Calculated properties

* Sr2MgB2O6 in C2/m, (100) surface, 11.8 Å film: r²SCAN ionization potential (IP) 4.59 eV
* Sn2SSe3 in P2/m, Sb substituting for Sn (site 3 of 4), 12.5% Sb: r2SCAN+D3(BJ) (remark: doubtful: the moment doesn't fit the electron count, so bands are partly filled on this k-mesh) net magnetic moment of the simulation cell (spin only) 0.562 μB, largest local magnetic moment (spin contribution) 0.083 μB
* rock-salt YN(001) slab, 4.9 Å thick: PBE (remark: doubtful: it includes the strain energy of another functional's geometry) surface energy per unit area 0.92 J/m²
* HfPtSi in Pnma, neutral Si vacancy, 24-atom cell, from the pure elements: PBEsol E<sub>f</sub> 3.00 eV